Within rev-vdW-DF2, orthorhombic ordered Ta$_{0.75}$Nb$_{0.25}$S$_2$ (Imm2, orthorhombic) is found to have a theoretical energy band gap of 0.0 eV. Within DFT-r2SCAN, tetragonal La$_2$RhCo$_3$As$_4$ (P-4m2, tetragonal) is found to have a heat of formation of -0.8 eV/atom. A neutral Ag interstitial in KAgZrF6 (P312) (27-atom cell) was studied in DFT-HSE06, where its theoretical largest gap near E$_F$ equals 2.736 eV, its theoretical E$_{LUMO}$ − E$_{HOMO}$ equals 0.934 eV, its total magnetic moment per cell equals 1 Bohr magnetons and its maximum local spin moment equals 0.136 Bohr magnetons. Within TASK, Te substituting for Mg in karrooite (MgTi2O5) (Cmcm) (1 in 6) is found to have a total magnetic moment per cell of 2 Bohr magnetons and a maximum local spin moment of 0.253 Bohr magnetons.